DFT results

Q: What does hybrid DFT (HSE06) give for Heusler MnFe$_2$Si?
A: The electronic density of states near the Fermi level (within about 0.4 eV) is 0.704 states/eV per atom, the spin polarisation near the Fermi level is -62.72 % and the maximum atom-resolved spin moment is 3.411 μB.

Task: estimate the DFT (r2SCAN) result for Mg substituting for Co in Fe2CoGe in F-43m (1 in 8).
Answer: electronic density of states near the Fermi level (within about 0.4 eV) 0.560 states/eV per atom, spin polarisation near the Fermi level -32.24 %, total spin moment m$_s$ of the cell 47.02 μB and maximum atom-resolved spin moment 2.913 μB

Q: What does rVV10 give for a neutral Te vacancy in Zr3SSe4Te in P3m1 (36-atom cell)?
A: The electronic density of states near the Fermi level (within about 0.4 eV) is 0.339 states/eV per atom.

Q: What does DFT (r2SCAN) give for Zr$_6$NO$_2$ (001) in Pnnm (9.7 Å film)?
A: The mean nearest-neighbour distance is 2.201 Å, the separation of the film's two opposite outermost atomic planes is 8.035 Å and the shortest nearest-neighbor distance is 2.118 Å.